DFT results

fcc Al by SevenNet-l3i5 (machine-learned potential) -> G_Hill 17.53 GPa, Young's modulus (Voigt–Reuss–Hill average) 48.83 GPa, C11 103.6 GPa, C12 62.04 GPa, C44 15.64 GPa [lab value: shear modulus = 27 GPa (fcc), Young's modulus = 70 GPa (bulk), C11 = 108 GPa (fcc), C12 = 61.9 GPa, C44 = 28.4 GPa (fcc, single crystal, 298 K)]
Sr2HfSnO6 (space group I4/m) by DFT-PBE -> density ρ 6.822 g/cc, avg. NN distance rNN 2.190 Å, a-axis length 5.771 Å, lattice constant c 8.311 Å, average distance from the Hf site to its 6 nearest neighbors 2.084 Å
ZrTe2 (space group P-3m1), +3% isotropic strain within the (0001) plane by PBE+D3(BJ) (remark: without LO-TO splitting) -> highest-frequency Γ mode without LO–TO splitting 213 cm^-1
Co2HfPt2 (space group I4/mmm) by DFT-PBE -> mean density of states in a window of roughly ±0.2 eV centred on EF 0.816 states/eV per atom, electron spin polarization in an energy window around EF -46.95 %, maximum spin magnetic moment on a single atom 1.641 μ_B
ReMoSSe3 (space group P3m1) by DFT-PBE -> mean density of states in a window of roughly ±0.2 eV centred on EF 0.486 states/eV per atom
δ-TaN (space group Fm-3m) by SCAN -> electronic density of states at the Fermi level N(EF) 0.401 states/eV per atom, Fermi velocity averaged over the Fermi surface 9.862 10⁵ m/s, G_Hill 110.2 GPa, Young's modulus (Voigt–Reuss–Hill average) 300.2 GPa, C11 777.0 GPa, C12 155.1 GPa [lab value: TaN (hexagonal): Young's modulus = 590 GPa]
LaScH6 (space group R-3m) by DFT-PBE -> V/N 8.8 Å^3/atom
In3PAsSb (space group Imm2), +1.5% biaxial strain in the (100) plane by AM05 -> energy relative to the unstrained structure 4.154 meV/atom, half-trace of the in-plane stress tensor (compression negative) 1.464 GPa